aqueous cleavage of the Ge-Si bond of GeH-Si at a corner of a ten-atom cage cut from silicon and capped with H, as on a (111) face, with Si elsewhere (a cluster model of SiGe) by water, adduct-free direct route in pure H₂O, 3 explicit waters in addition to the reactants
functional: LC-ωPBE-D3(BJ)/SMD//B3LYP-D4
remark: this method missed its lab check; in ωB97M-V/SMD it lies below a neighboring minimum, so is no barrier from that side
ΔG of TS2 vs. separated reactants (H transfer, 25 °C): 183.2 kJ mol⁻¹

cleavage of the Si–O bond by HF in water for the Si(OSiH3)2(OCH3)-OSiH3 cluster model of SiO2, 3 extra explicit H2O, [etchant] = 1 M, associative pathway
functional: LC-ωPBE-D3(BJ)/SMD//B3LYP-D4
remark: this method missed its lab check; in ωB97M-V/SMD it lies below a neighboring minimum, so is no barrier from that side
ΔG of TS2 vs. separated reactants (H transfer, 25 °C): 49.2 kJ mol⁻¹
G_rel of the 3rd TS (Si-O bond-breaking step, T = 25 °C, zero at isolated reactants): 50.7 kJ mol⁻¹

the aqueous cleavage of the Si-H bond of SiHF2-H by HF2⁻, 3 further explicit waters, etchant at 1 mol/L, associative path
functional: ωB97M-V/SMD//B3LYP-D4
remark: this method missed its lab check; in ωB97M-V/SMD it lies below a neighboring minimum, so is no barrier from that side
Gibbs free energy of TS2 (Si–F bond formation with H transfer) relative to the separated reactants at 25 °C: 16.6 kJ mol⁻¹

aqueous cleavage of the Si-O bond of SiH-O at a corner of the cage Si4O6, whose other corners bear H (a cluster model of hydrogen silsesquioxane) by water, neat H₂O, associative path, 3 added explicit H₂O
functional: ωB97M-V/C-PCM//B3LYP-D4
remark: this method missed its lab check; in ωB97M-V/SMD it lies below a neighboring minimum, so is no barrier from that side
free energy at 25 °C of the second activated complex (2 hydrogen transfers) relative to the sum of the individual reactant free energies: 60.5 kJ mol⁻¹
G_rel of TS3 (breaking Si···O bond, 2 H transfers, zero at separated reactants, 25 °C): 63.2 kJ mol⁻¹

H3PO4-induced scission of the Si–O linkage of Si(OH)F2-OH in the aqueous phase, 3 extra explicit H2O, [etchant] = 1 M, associative pathway
functional: ωB97M-V/SMD//B3LYP-D4
remark: this method missed its lab check; in ωB97M-V/SMD it lies below a neighboring minimum, so is no barrier from that side
ΔG of TS2 vs. separated reactants (H transfer, 25 °C): 22.6 kJ mol⁻¹

cleavage of the Ge–O bond by H2SO4 in water for the Ge(OH)3-OGe(OH)3 cluster model of GeO2, 3 more waters included explicitly, 1 mol dm⁻³ etchant with its components already associated, proceeds associatively
functional: LC-ωPBE-D3(BJ)/SMD//B3LYP-D4
remark: this method missed its lab check; in ωB97M-V/SMD it lies below a neighboring minimum, so is no barrier from that side
ΔG of TS2 vs. separated reactants (H transfer, 25 °C): 33.1 kJ mol⁻¹
ΔG(TS3, H transfer) vs. separated reactants at 25 °C: 32.6 kJ mol⁻¹
Gibbs free energy of the fourth transition state (Ge-O bond cleavage) relative to the separated reactants at 25 °C: 33.5 kJ mol⁻¹

breaking of the silicon–silicon bond in SiH(GeH3)(SiH3)-SiH3 (a molecular model of SiGe) by the F⁻ ion in water, 3 extra explicit H2O, [etchant] = 1 M, associative pathway
functional: LC-ωPBE-D3(BJ)/SMD//B3LYP-D4
remark: this method missed its lab check; no saddle was found, so a constrained structure stands in for it
ΔG‡ of TS2 (Si–Si scission, 25 °C) measured from the separated reactants: 128.5 kJ mol⁻¹

OH⁻ attack on GeH(SiH3)F–H (molecular model of SiGe) in water with rupture of the Ge–H bond, 3 extra explicit H2O, [etchant] = 1 M, associative pathway
functional: DLPNO-CCSD(T)/CBS//B3LYP-D4 plus ωB97M-V/SMD solvation
remark: this method missed its lab check; no saddle was found, so a constrained structure stands in for it; in ωB97M-V/SMD it lies below a neighboring minimum, so is no barrier from that side
Gibbs energy at 25 °C of the second transition state, where the germanium–hydrogen bond breaks, referenced to infinitely separated reactants: 96.5 kJ mol⁻¹

NbO(OH)2-NHNbO(OH)2 + HCl reaction in water (Nb–N cleavage, cluster model of an oxidized Nb nitride surface), route starting with metal binding of the new group, in 1 M pre-associated etchant with 3 extra explicit solvent waters
functional: r2SCAN-D4/SMD//B3LYP-D4
remark: this method missed its lab check; no saddle was found, so a constrained structure stands in for it; includes the metal's uptake of water; the metal may hold too few waters; forms with a further bridge, which can be much lower, were left out
Gibbs energy at 25 °C of the second transition state, where the niobium–nitrogen bond breaks, referenced to infinitely separated reactants: -51.6 kJ mol⁻¹

aqueous-phase silicon–nitrogen bond hydrolysis assisted by H2SO4 in silicon nitride modeled as the Si(NH2)2(OH)-NHSiH3 cluster, 3 more waters included explicitly, 1 mol dm⁻³ etchant with its components already associated, proceeds associatively
functional: PBE0-D3(BJ)/SMD//B3LYP-D4
remark: this method missed its lab check; in ωB97M-V/SMD it lies below a neighboring minimum, so is no barrier from that side
ΔG of TS2 vs. separated reactants (H transfer, 25 °C): -65.3 kJ mol⁻¹
ΔG(TS4) vs. separated reactants (H transfer, 25 °C): -62.8 kJ mol⁻¹

aqueous In–O cleavage reaction between NH2OH (reacting at its O site) and In(OH)2(H2O)-OIn(OH)2(H2O) (a molecular model of In2O3), 3 additional explicit water molecules, 1 M etchant, pathway in which the metal first binds the incoming group
functional: ωB97M-V/SMD//B3LYP-D4
remark: this method missed its lab check; in ωB97M-V/SMD it lies below a neighboring minimum, so is no barrier from that side; includes the metal's uptake of water; the metal may hold too few waters; forms with a further bridge, which can be much lower, were left out
ΔG of TS2 vs. separated reactants (H transfer, 25 °C): -39.2 kJ mol⁻¹

Si–Ge bond cleavage in SiH2(OH)-Ge(SiH3)3 (a cluster model of SiGe) by HF2⁻ in aqueous solution, 3 extra explicit H2O, [etchant] = 1 M, associative pathway
functional: PBE0-D3(BJ)/SMD//B3LYP-D4
remark: this method missed its lab check; in ωB97M-V/SMD it lies below a neighboring minimum, so is no barrier from that side; the vibrations don't confirm a saddle
Gibbs energy at 25 °C of the second transition state, where the silicon–germanium bond breaks, referenced to infinitely separated reactants: 30.5 kJ mol⁻¹

aqueous cleavage of the Sb-O bond of Sb(OH)2-OSb(OH)2 (a cluster model of the native oxide of a III-V compound of Sb) by water, neat H₂O, associative path, 3 added explicit H₂O
functional: r2SCAN-D4/SMD//B3LYP-D4
remark: this method missed its lab check; in ωB97M-V/SMD it lies below a neighboring minimum, so is no barrier from that side
ΔG of TS2 vs. separated reactants (H transfer, 25 °C): 44.4 kJ mol⁻¹

Si–O bond-breaking step in the wet etching of SiO2 (modeled by the Si(OSiH3)3-OH cluster) by aqueous HF with HCl, 3 more waters included explicitly, 1 mol dm⁻³ etchant with its components already associated, proceeds associatively
functional: LC-ωPBE-D3(BJ)/SMD//B3LYP-D4
remark: this method missed its lab check; in ωB97M-V/SMD it lies below a neighboring minimum, so is no barrier from that side
ΔG of TS2 vs. separated reactants (H transfer, 25 °C): 47.2 kJ mol⁻¹
ΔG(TS3, H transfer) vs. separated reactants at 25 °C: 41.1 kJ mol⁻¹
ΔG(TS4) vs. separated reactants (H transfer, 25 °C): 42.2 kJ mol⁻¹

aqueous cleavage of the Si-N bond of Si(NH2)2F-NHSiH3 (a cluster model of silicon nitride) by acetic acid, 3 extra explicit H2O, [etchant] = 1 M, associative pathway
functional: ωB97M-V/SMD//B3LYP-D4
remark: this method missed its lab check; in ωB97M-V/SMD it lies below a neighboring minimum, so is no barrier from that side
ΔG of TS2 vs. separated reactants (H transfer, 25 °C): -3.1 kJ mol⁻¹
Gibbs free energy of TS5 (H transfer) relative to the separated reactants at 25 °C: -7.9 kJ mol⁻¹

the aqueous cleavage of the Si-C bond of SiF3-CH3 (a cluster model of a low-k organosilicate) by HF2⁻, 2 further explicit waters, etchant at 1 mol/L, associative path
functional: DLPNO-CCSD(T)/CBS//B3LYP-D4 plus ωB97M-V/SMD solvation
remark: this method missed its lab check; in ωB97M-V/SMD it lies below a neighboring minimum, so is no barrier from that side
Gibbs free energy of TS2 (Si–F bond formation with H transfer) relative to the separated reactants at 25 °C: 49.0 kJ mol⁻¹

hydrolysis of the Ge–Si bond in the SiGe cluster model GeH3-SiH3 by H2O in aqueous solution, adduct-free direct route in pure H₂O, 3 explicit waters in addition to the reactants
functional: ωB97M-V/C-PCM//B3LYP-D4
remark: this method missed its lab check; in ωB97M-V/SMD it lies below a neighboring minimum, so is no barrier from that side
free energy at 25 °C of the second activated complex (2 hydrogen transfers) relative to the sum of the individual reactant free energies: 188.5 kJ mol⁻¹

In-P bond oxidation in an aqueous medium with H2O2 as the oxidizing agent (InP represented by an In(OH)2(H2O)-PH2 cluster), multistep oxidation in 1 M etchant with 3 extra explicit solvent waters
functional: LC-ωPBE-D3(BJ)/SMD//B3LYP-D4
remark: this method missed its lab check; in ωB97M-V/SMD it lies below a neighboring minimum, so is no barrier from that side; includes the metal's uptake of water; the metal may hold too few waters
free energy at 25 °C of the second activated complex (2 hydrogen transfers) relative to the sum of the individual reactant free energies: -310.5 kJ mol⁻¹

aqueous cleavage of the Sn-O bond of Sn(OH)3-OIn(OH)2(H2O) (a cluster model of an oxide of In, Ga, Zn or Sn, such as IGZO or ITO) by H2O2 (keeping its O-O bond), 3 additional explicit water molecules, 1 M etchant, pathway in which the metal first binds the incoming group
functional: ωB97M-V/C-PCM//B3LYP-D4
remark: this method missed its lab check; in ωB97M-V/SMD it lies below a neighboring minimum, so is no barrier from that side; includes the metal's uptake of water; the metal may hold too few waters; forms with a further bridge, which can be much lower, were left out
ΔG of TS2 vs. separated reactants (H transfer, 25 °C): -99.8 kJ mol⁻¹

aqueous-phase reaction of H2O with SiH(OH)2-SiH3 (Si cluster model) that breaks the Si-Si bond, adduct-free direct route in pure H₂O, 3 explicit waters in addition to the reactants
functional: PBE0-D3(BJ)/SMD//B3LYP-D4
remark: this method missed its lab check; in ωB97M-V/SMD it lies below a neighboring minimum, so is no barrier from that side
free energy at 25 °C of the second activated complex (2 hydrogen transfers) relative to the sum of the individual reactant free energies: 57.5 kJ mol⁻¹

hydrolysis of the Ge–Si bond in the SiGe cluster model GeH(OH)2-SiH3 by H2O in aqueous solution, adduct-free direct route in pure H₂O, 3 explicit waters in addition to the reactants
functional: LC-ωPBE-D3(BJ)/SMD//B3LYP-D4
remark: this method missed its lab check; in ωB97M-V/SMD it lies below a neighboring minimum, so is no barrier from that side
free energy at 25 °C of the second activated complex (2 hydrogen transfers) relative to the sum of the individual reactant free energies: 163.1 kJ mol⁻¹

the aqueous cleavage of the Si-O bond of Si(NHSiH3)(OSiH3)(OH)-OSiH3 (a cluster model of silicon oxynitride) by acid hydrolysis with H3O⁺, 3 further explicit waters, etchant at 1 mol/L, associative path
functional: LC-ωPBE-D3(BJ)/SMD//B3LYP-D4
remark: this method missed its lab check; in ωB97M-V/SMD it lies below a neighboring minimum, so is no barrier from that side
ΔG of TS2 vs. separated reactants (H transfer, 25 °C): 36.4 kJ mol⁻¹

rupture of the Ge–O linkage of Ge(OH)3-OH by HF acting together with H3O⁺ in water, 3 more waters included explicitly, 1 mol dm⁻³ etchant with its components already associated, proceeds associatively
functional: r2SCAN-D4/SMD//B3LYP-D4
remark: this method missed its lab check; in ωB97M-V/SMD it lies below a neighboring minimum, so is no barrier from that side
ΔG of TS2 vs. separated reactants (H transfer, 25 °C): 4.4 kJ mol⁻¹

acid-assisted (H3O⁺) Si–N bond breaking by H2O at SiF2-NH in the Si3N4 model ring SiF2NH(SiH2NH)2 in aqueous medium, 3 extra explicit H2O, [etchant] = 1 M, associative pathway
functional: ωB97M-V/C-PCM//B3LYP-D4
remark: this method missed its lab check; in ωB97M-V/SMD it lies below a neighboring minimum, so is no barrier from that side
ΔG of TS2 vs. separated reactants (H transfer, 25 °C): 47.4 kJ mol⁻¹
ΔG(TS4) vs. separated reactants (H transfer, 25 °C): 26.0 kJ mol⁻¹
Gibbs energy of the sixth transition state relative to the separated reactants (2 H transfers, 25 °C): 2.3 kJ/mol

aqueous-phase Si–N bond cleavage by H2O in the silicon nitride model cluster Si(NH2)3-NHSiF3, neat H₂O, associative path, 3 added explicit H₂O
functional: ωB97M-V/SMD//B3LYP-D4
remark: this method missed its lab check; in ωB97M-V/SMD it lies below a neighboring minimum, so is no barrier from that side
free energy at 25 °C of the second activated complex (2 hydrogen transfers) relative to the sum of the individual reactant free energies: 68.7 kJ mol⁻¹

aqueous cleavage of the Si-C bond of Si(OH)3-C2H5 (a cluster model of a low-k film, as made or after a plasma) by water, 3 further explicit waters, in pure water, dissociative path
functional: DLPNO-CCSD(T)/CBS//B3LYP-D4 plus ωB97M-V/SMD solvation
remark: this method missed its lab check; no saddle was found, so a constrained structure stands in for it
G_rel(TS2) at 25 °C (Si–O bond making, isolated reactants = 0): 134.6 kJ mol⁻¹

B–O bond cleavage in B(OH)2-OSi(OH)3 (a borosilicate glass cluster model) by HCl in aqueous solution, 3 more waters included explicitly, 1 mol dm⁻³ etchant with its components already associated, proceeds associatively
functional: PBE0-D3(BJ)/SMD//B3LYP-D4
remark: this method missed its lab check; in ωB97M-V/SMD it lies below a neighboring minimum, so is no barrier from that side
ΔG of TS2 vs. separated reactants (H transfer, 25 °C): 78.0 kJ mol⁻¹

aqueous-phase reaction of H2O with SiH2F-SiH3 (Si cluster model) that breaks the Si-Si bond, neat H₂O, associative path, 3 added explicit H₂O
functional: ωB97M-V/C-PCM//B3LYP-D4
remark: this method missed its lab check; the vibrations don't confirm a saddle
ΔG‡ of TS2 (Si–Si scission, 25 °C) measured from the separated reactants: 102.8 kJ mol⁻¹

aqueous V-O scission with H2O2 as the etching species (no O-O cleavage, VO(OH)2-OVO(OH)2 cluster for V2O5), 3 additional explicit water molecules, 1 M etchant, pathway in which the metal first binds the incoming group
functional: LC-ωPBE-D3(BJ)/SMD//B3LYP-D4
remark: this method missed its lab check; in ωB97M-V/SMD it lies below a neighboring minimum, so is no barrier from that side; includes the metal's uptake of water; the metal may hold too few waters; forms with a further bridge, which can be much lower, were left out
ΔG of TS2 vs. separated reactants (H transfer, 25 °C): 35.5 kJ mol⁻¹

the aqueous cleavage of the Si-N bond of Si(OH)2-NH in the ring Si(OH)2NH(SiH2NH)2 (a cluster model of silicon nitride) by acid hydrolysis with H3O⁺, 3 further explicit waters, etchant at 1 mol/L, associative path
functional: PBE0-D3(BJ)/SMD//B3LYP-D4
remark: this method missed its lab check; in ωB97M-V/SMD it lies below a neighboring minimum, so is no barrier from that side
free energy at 25 °C of the second activated complex (2 hydrogen transfers) relative to the sum of the individual reactant free energies: 30.9 kJ mol⁻¹
G_rel of the 3rd TS (Si-N bond-breaking step, T = 25 °C, zero at isolated reactants): 40.9 kJ mol⁻¹

Si–N bond cleavage in Si(NH2)3-NH2 (a silicon nitride cluster model) by OH⁻ with N(CH3)4⁺ in aqueous solution, 3 more waters included explicitly, 1 mol dm⁻³ etchant with its components already associated, proceeds associatively
functional: r2SCAN-D4/SMD//B3LYP-D4
remark: this method missed its lab check; in ωB97M-V/SMD it lies below a neighboring minimum, so is no barrier from that side
ΔG of TS2 vs. separated reactants (H transfer, 25 °C): 27.8 kJ mol⁻¹

aqueous cleavage of the Si-O bond of Si(OH)3-OAl(OH)3⁻ (a cluster model of a silicate of Al) by water (helped by H3PO4), 3 extra explicit H2O, [etchant] = 1 M, associative pathway
functional: ωB97M-V/C-PCM//B3LYP-D4
remark: this method missed its lab check; in ωB97M-V/SMD it lies below a neighboring minimum, so is no barrier from that side; includes the metal's uptake of water; the metal may hold too few waters; forms with a further bridge, which can be much lower, were left out
ΔG of TS2 vs. separated reactants (H transfer, 25 °C): 47.6 kJ mol⁻¹